r2SCAN meta-GGA gives Fe8B15C (P1) a net moment of 0.00 μB per atom.
r2SCAN meta-GGA gives Ba2CoNi4Ge4 (C2/m) a lead of parallel spins with both orders on one structure of 0.7 meV per magnetic atom, a change of the lead of parallel spins for each 1% more volume of 2.00 meV per magnetic atom, a size of the moments with parallel spins over that in the opposed order of 0.99 and an excess volume of parallel spins over the opposed order of 0.22 %.
HSE06 hybrid DFT predicts that La4YTi4N10 (I4/mmm) has a computed band gap of 0.00 eV.
r²SCAN+U predicts that V3(PO4)2 (C2/m) has a density of 4.25 g/cm³.